Computed values

Pt3O4 [Pm-3n], (111) surface, 6.4 Å film
functional: hybrid DFT (HSE06)
remark: doubtful: it includes the strain energy of another functional's geometry
specific surface energy: 1.75 J/m²

Rb2MnI6(111) [Fm-3m], film thickness 6.4 Å
functional: hybrid DFT (HSE06)
IP: 6.13 eV

LiO [Pnma], (010) surface, 9.8 Å film
functional: DFT (r2SCAN)
electron affinity (EA): 2.79 eV

Ga4Al4Te3SeS4 [P3m1]
functional: M06-SX
remark: doubtful: it includes the strain energy of another functional's geometry
alloy formation enthalpy from the P3m1 parent compounds GaAlTeS and GaAlSeS: 1.861 meV/atom

MgNi4P2(11-20) [R-3m], film thickness 9.4 Å
functional: r²SCAN+rVV10
specific surface energy: 1.76 J/m²

Be3SeS2 [C2/m]
functional: rev-vdW-DF2
mh* (harmonic average over directions): 0.778 m0
VRH shear modulus G: 21.67 GPa
Hill-averaged Young's modulus: 54.97 GPa
max. Γ phonon freq. (computed cell): 603.1 cm⁻¹
alloy formation enthalpy from the P-3m1 parent compounds BeSe and BeS: 3.219 meV/atom
Poisson's ratio νH in the Hill approximation: 0.268

WOF3, vanadium substitutional on W in a sheet, 1-in-4 replacement
functional: DFT (r2SCAN)
density of states within about 0.4 eV of the Fermi energy: 0.233 states/eV per atom
near-EF spin polarization: 3.39 %
total spin moment per cell: 0.230 μ_B
maximum local spin moment: 0.996 μ_B

CsNaPbF6 [P312], neutral point defect V_F, periodic cell with 27 atoms
functional: r²SCAN+rVV10
total spin moment per cell: 1 μ_B
maximum local spin moment: 0.161 μ_B

IrCo2NiGa4(11-20) [R-3m], film thickness 4.1 Å
functional: PBEsol+DMFT
largest lasting magnetic moment of any d shell in the paramagnetic regime: 0.847 μ_B
instantaneous d-shell moment (maximum over sites): 1.561 μ_B
quasiparticle mass enhancement: 2.097

Ba8Pt3S [R-3m], Sr substituting for Ba (next to 2 Pt and 1 S), 12.5% Sr
functional: DFT (r2SCAN)
unit-cell edge length a: 9.147 Å
c-axis length: 22.57 Å
mean distance between the dopant and its 3 nearest neighbours: 3.056 Å
relative change in volume per atom: -2.266 %

CaMg5Se6(010) [C2/m], film thickness 17.6 Å
functional: DFT (LDA)
calculated energy gap: 0.86 eV

EuHBr(100) [P4/nmm], film thickness 8.1 Å
functional: DFT-PBEsol
maximum local spin moment: 6.730 μ_B

RbCdInI5Br [P1]
functional: MACE-MPA-0+D3(BJ) (machine-learned potential)
remark: doubtful: it relaxed to a cell whose proportions differ from the given one's by over 8%
cell volume per atom: 40.4 A^3/atom

MgLa2SnO6 [R-3], (11-20) surface, 5.7 Å film
functional: hybrid DFT (HSE06)
electron affinity (EA): 2.35 eV

RuPtNi2Al4(110) [P4mm], film thickness 4.2 Å
functional: r²SCAN+rVV10
specific surface energy: 2.06 J/m²

Mg4Pt2Ga3 [C2/m]
functional: DFT-PBEsol
lowest optical phonon frequency at Γ (imaginary shown as negative): 66.48 cm⁻¹